DFT results

Li-Sn compound Li₇Sn₂ [Cmmm, no. 65], p-type carriers; r2SCAN + spin-orbit coupling (remark: The undoped crystal's own electrons and holes change the coefficient by 10 μV/K or more up to 10²⁰ per cm³ at 300 K, up to 10²¹ at 600 K and up to 10²¹ at 900 K, and the second set's often at heavier doping and lower temperature too. Those values, of which some even have their sign reversed, hang on the overlap, and on giving electrons and holes the same relaxation time. r2SCAN can close a real gap. HSE06 gives these bands no gap); Seebeck coefficient at 900 K and a carrier concentration of 1e+18 cm⁻³ -9 μV/K; Seebeck coefficient at 900 K and a carrier concentration of 1e+19 cm⁻³ -9 μV/K; Seebeck coefficient at 900 K and a carrier concentration of 1e+20 cm⁻³ -8 μV/K; Seebeck coefficient at 900 K and a carrier concentration of 1e+21 cm⁻³ 1 μV/K
BaCaAg2As2 [P-3m1]; r2SCAN+rVV10 and r2SCAN; frequency of the strongest IR mode 173 1/cm; band strength A of the most intense IR absorption 671 km/mol; summed IR intensity ΣI_IR 1543 km/mol; largest ωLO among the polar modes 216 1/cm
wurtz-stannite Cu₂MgSiSe₄, free carriers (electrons); HSE06 + spin-orbit coupling; peak relaxation-time-normalized power factor at 300 K with S at least 100 μV K⁻¹ in absolute value 1.7 ×10¹⁰ W/(m K² s); peak relaxation-time-normalized power factor at 600 K with S at least 100 μV K⁻¹ in absolute value 5.3 ×10¹⁰ W/(m K² s)
CeB4O6(OH)2Cl [Cc]; r2SCAN+U; rms displacement of B along the a axis at 298 K 0.067 Å; RMS atomic displacement (B, b axis, 298 K) 0.066 Å; r.m.s. amplitude of thermal vibration of B along the c-axis at T = 298 K 0.089 Å; rms displacement of O along the a axis at 298 K 0.080 Å; RMS atomic displacement (O, b axis, 298 K) 0.077 Å; r.m.s. amplitude of thermal vibration of O along the c-axis at T = 298 K 0.103 Å